Simulation summary

Calculations on an In-for-Ag substitution (InAg) in orthorhombic AgAlO<sub>2</sub> (1 in 8) with MS1 (remark: doubtful: it includes the strain energy of another functional's geometry) yield a substitution energy of -0.7 eV.
With HSE06+BSE, we obtain for Sn<sub>2</sub>ZnO<sub>3</sub> in Pmn2<sub>1</sub>, #31 a 50th-percentile optical transition energy of 3.691 eV.
Calculations on Si substituting for Ga (site 1 of 3) in In3Ga3As2Sb4 in Pmm2 (1 in 6) with optB88-vdW (remark: doubtful) yield a substitution energy of 1.1 eV.
With HISS, we obtain for a sheet of Cu2SnBr6 in R-3 (2 layers) a calculated direct band gap of 2.212 eV.
Calculations on Sr<sub>3</sub>Mg<sub>2</sub> in P4/mmm, #123 with PBEsol yield a second-order elastic constant C<sub>33</sub> of 27.09 GPa, a second-order elastic constant C<sub>44</sub> of 16.48 GPa, a Poisson's ratio ν<sub>H</sub> in the Hill approximation of 0.234, an isotropic aggregate V<sub>P</sub> of 3.550 km s⁻¹, an aggregate shear-wave velocity V<sub>S</sub> of 2.091 km s⁻¹ and a θ<sub>D</sub>^el of 203.9 K.
With TM, we obtain for the La<sub>2</sub>C<sub>2</sub>O (010) surface in C2/c, #15 (8.6 Å film) a calculated VBM–CBM gap of 0.0 eV.
Calculations on ordered Zn<sub>0.625</sub>Cd<sub>0.375</sub>S in Cm, #8 with BLYP yield a directionally averaged hole effective mass (harmonic mean) of 0.439 m₀.
Calculations on the B<sub>3</sub>N<sub>2</sub>P (100) surface in I-4m2, #119 (5.5 Å film) with HSE06 (remark: doubtful: it includes the strain energy of another functional's geometry) yield an E<sub>surf</sub> of 1.3 J/m².
With PBEsol, we obtain for VWPd in P4/nmm, #129 a calculated VBM–CBM gap of 0.0 eV.
Calculations on PdPtF8 in Imm2 with BLYP (remark: doubtful) yield a directionally averaged hole effective mass (harmonic mean) of 3.231 m₀.
Calculations on a neutral In antisite on the P site (InP) (site 1 of 3) in In<sub>5</sub>GaP<sub>6</sub> in C2, #5 (36-atom cell, from the pure elements) with SCAN+rVV10 (remark: doubtful: it includes the strain energy of another functional's geometry) yield a formation energy E<sub>f</sub> of 2.7 eV.
With PBEsol, we obtain for the (11-20) surface of LiBC in P63/mmc (5.5 Å film) an E<sub>surf</sub> of 2.9 J/m².
Calculations on the UPS (100) surface in P4/nmm, #129 (7.4 Å film) with PBEsol yield a work function φ of 4.0 eV.
With PET-OMat-S (machine-learned potential), we obtain for Ag2InGaTe4 in I-42m (remark: without LO-TO splitting) a maximum zone-center phonon frequency (no LO-TO splitting) of 192 1/cm.
Calculations on Th<sub>2</sub>NBiS in I-4m2, #119 with r2SCAN yield a volume of 25 Å³ per atom.
Calculations on a Pb-for-Sb substitution (PbSb) in half-Heusler ZrRhSb (25% Pb) with LDA (remark: doubtful) yield a total spin magnetic moment of the cell of 0.000 Bohr magnetons and a maximum spin magnetic moment on a single atom of 0.000 Bohr magnetons.